First-principles data

ZrCoGa5 (P4/mmm) / r2SCAN meta-GGA / absorption of a small sphere in water (400 to 700 nm) 11 μm²/μm³ / absorption of a small sphere in water (700 to 1350 nm) 5.6 μm²/μm³
Y3Sc (P6_3/mmc) / r2SCAN meta-GGA / absorption of a small sphere in water (400 to 700 nm) 18 μm²/μm³ / absorption of a small sphere in water (700 to 1350 nm) 6.1 μm²/μm³
Fe3Pd4Cu (P4/mmm) / r2SCAN meta-GGA / absorption of a small sphere in water (400 to 700 nm) 15 μm²/μm³ / absorption of a small sphere in water (700 to 1350 nm) 4.9 μm²/μm³
Sr2AgTe3 (Cmcm) / r2SCAN+rVV10 / absorption of a small sphere in water (400 to 700 nm) 2.2 μm²/μm³ / absorption of a small sphere in water (700 to 1350 nm) 16 μm²/μm³
UAuGe (P63/mmc) / r2SCAN meta-GGA / absorption of a small sphere in water (400 to 700 nm) 16 μm²/μm³ / absorption of a small sphere in water (700 to 1350 nm) 4.7 μm²/μm³
CaCu4Al2 (I4/mmm) / r2SCAN meta-GGA / absorption of a small sphere in water (400 to 700 nm) 18 μm²/μm³ / absorption of a small sphere in water (700 to 1350 nm) 4.5 μm²/μm³
CaIr3B2 (P6/mmm) / r2SCAN meta-GGA / absorption of a small sphere in water (400 to 700 nm) 12 μm²/μm³ / absorption of a small sphere in water (700 to 1350 nm) 7.6 μm²/μm³
Ca3MgAg4 (P4/mmm) / r2SCAN meta-GGA / absorption of a small sphere in water (400 to 700 nm) 50 μm²/μm³ / absorption of a small sphere in water (700 to 1350 nm) 3.3 μm²/μm³
La2Pd4CuSi3 (P-4m2) / r2SCAN meta-GGA / absorption of a small sphere in water (400 to 700 nm) 23 μm²/μm³ / absorption of a small sphere in water (700 to 1350 nm) 7.3 μm²/μm³
AuGeTe (Pca21) / r2SCAN meta-GGA / absorption of a small sphere in water (400 to 700 nm) 12 μm²/μm³ / absorption of a small sphere in water (700 to 1350 nm) 4.4 μm²/μm³
MgCrZn4 (F-43m) / r2SCAN meta-GGA / absorption of a small sphere in water (400 to 700 nm) 9.9 μm²/μm³ / absorption of a small sphere in water (700 to 1350 nm) 4.6 μm²/μm³
La4SbAs3 (Pmmm) / r2SCAN+rVV10 / absorption of a small sphere in water (400 to 700 nm) 10 μm²/μm³ / absorption of a small sphere in water (700 to 1350 nm) 4.7 μm²/μm³